DFT results

Compound	Symmetry	System	Theory	Remark	Result
4H-SiC	P63mc	Zn on C's site, 4H polytype, hexagonal (h) C site, charge +1, 3 unpaired electrons, no free-carrier scattering, 1e20 defects/cm³	r2SCAN + T-matrix and Boltzmann transport	this method missed its lab check on dopants that give free carriers; the defect's scattering is probably a little low; leaves out scattering by the defect's spin or reorientation	lattice thermal conductivity at 300 K (perpendicular to c) 177 W/(m K); lattice thermal conductivity at 300 K (along c) 156 W/(m K)
amorphous HfO<sub>2</sub> with 6.7×10¹⁴ OH/cm²	-	reaction Hf(MeCp)2Me2 → Hf(MeCp)2Me* + Me* (Hf(MeCp)2Me2 = dimethylbis(methylcyclopentadienyl)hafnium), 1.19 nm² supercell	HSE06-D3(BJ)//r2SCAN+rVV10	r2SCAN+rVV10 missed its lab check on barriers; a lower path may exist; crowded by its periodic images; one patch of a glass that a learned potential made; other bonds change too	activation barrier (from the adsorbed state) 1.56 eV
supported Ir cluster (4 atoms) on clean TiO<sub>2</sub>(110) in the rutile structure	-	non-reacted adsorption configuration	rev-vdW-DF2	the same calculation in r2SCAN+rVV10 missed its lab check; depends on the slab's thickness	energy of the heaped or upright form less the flat-lying form 0.17 eV
protonolysis reaction RhCl(CO)<sub>2</sub> + HN(CH<sub>3</sub>)<sub>2</sub> → Rh(N(CH<sub>3</sub>)<sub>2</sub>)(CO)<sub>2</sub> + HCl in the gas phase	-	-	collision-limit rate theory on CCSD(T)//ωB97X-D3(BJ)	the same calculation in ωB97M-V missed its lab check on rates; no saddle was found, and the real rate may be far lower; the pair may be trapped as a complex	log10 of an upper bound on the rate constant in cm³ molecule⁻¹ s⁻¹ (100 °C, high-pressure limit) -17.9; log10 of an upper bound on the rate constant in cm³ molecule⁻¹ s⁻¹ (200 °C, high-pressure limit) -16.4; log10 of an upper bound on the rate constant in cm³ molecule⁻¹ s⁻¹ (300 °C, high-pressure limit) -15.4; log10 of an upper bound on the rate constant in cm³ molecule⁻¹ s⁻¹ (400 °C, high-pressure limit) -14.7